DFT results

At the transition-state theory on r²SCAN+rVV10 level, the reaction Si-O + H2O → Si-OH + H-O of one molecule with one Si-O bond in borophosphosilicate glass (BPSG) with 3 B and 2 P atoms per 14 Si atoms (Si28B6P4O75 cell) (at one 1.61 Å bond picked as typical, with the attacked Si bonded to 4 O, and the leaving O to 2 Si at an angle of 144° to the bond) (remark: not checked against measurements; the glass is a bond-switching model; other bonds change too; may be several orders of magnitude too high; includes the molecule's move from another atom, where it may react more easily; no tunnelling or back reaction) shows a log10 of the first-order rate constant in s⁻¹ at 25 °C for a molecule adjacent to the bond of -20.7. According to transition-state theory on PBE0-D3(BJ) with Lindemann falloff, the gas-phase reaction AlHCl2 → AlCl + HCl (remark: the same calculation in ωB97M-V missed its lab check on main-group rates) has a log10(k/s⁻¹) at 300 °C and 100 Pa N2 of -12.7. At the transition-state theory on r²SCAN+rVV10 level, the reaction Si-N + HF → Si-F + H-N of one molecule with one Si-N bond in hydrogenated amorphous silicon nitride (SiN:H) with 20% H (modelled as Si44N62H26) (at one 1.76 Å bond picked as typical, with the attacked Si bonded to 4 N, and the leaving N to 1 H and 2 Si at angles of 103° and 121° to the bond) (remark: not checked against measurements; the glass is a bond-switching model; may be several orders of magnitude too high; the attacked bond doesn't fully break; no tunnelling or back reaction) shows a log10 of the first-order rate constant in s⁻¹ at 25 °C for a molecule adjacent to the bond of -0.5 and a log10 of the number of reactions per bond per second at 25 °C when equilibrated with the gas at 1 bar of -5.9. At the transition-state theory on r²SCAN-D4//PBE0-D3(BJ) with Lindemann falloff level, the gas-phase reaction SiF2I2 → SiF2 + I2 (remark: the same calculation in ωB97M-V missed its lab check on main-group rates; the program warned about an electronic state) shows a log10(k/s⁻¹) at 300 °C and 100 Pa N2 of -14.3. According to transition-state theory on ωB97M-V//PBE0-D3(BJ) with Lindemann falloff, the gas-phase reaction AlH(CH3)F → Al(CH2)F + H2 (remark: this method missed its lab check on main-group rates) has a log10(k/s⁻¹) at 300 °C and 100 Pa N2 of -16.5. At the rev-vdW-DF2 + harmonic transition-state theory level, C diffusion into the Si-terminated IrSi(011) surface (axes b < a < c, 1.3 C atoms/nm², from its most stable site on the surface to that up to 2.15 Å deep) (remark: not checked against measurements) shows a log₁₀(k/s⁻¹) at 200 °C of -1.8, a log₁₀(k/s⁻¹) at 300 °C of 0.8 and a log₁₀(k/s⁻¹) at 400 °C of 2.6. According to transition-state theory on r²SCAN+rVV10, the reaction Si-CH3 + CH3OH → Si-OCH3 + CH4 of one molecule with one Si-CH3 bond in hydrogenated amorphous silicon carbonitride (a-SiCN:H, 39 at.% H, Si36N22C28H54 cell) (at one 1.86 Å bond picked for a low product, with the attacked Si bonded to 1 H, 2 N and 1 C, and the leaving C to 3 H and 1 Si at angles of 105°, 107° and 120° to the bond) (remark: not checked against measurements; the glass is a bond-switching model; may be several orders of magnitude too high; no tunnelling or back reaction) has a log10 of the first-order rate constant in s⁻¹ at 25 °C for a molecule adjacent to the bond of -27.7 and a log10 of the number of reactions per bond per second at 25 °C when equilibrated with the gas at 1 bar of -30.9. According to transition-state theory on r²SCAN-D4//PBE0-D3(BJ) with Lindemann falloff, the gas-phase reaction Zn(iPr-amd)(C2H5) → ZnH(iPr-amd) + C2H4 (iPr-amd: N,N'-diisopropylacetamidinate) (remark: the same calculation in ωB97M-V missed its lab check on main-group rates) has a log10(k/s⁻¹) at 300 °C and 100 Pa N2 of -3.4.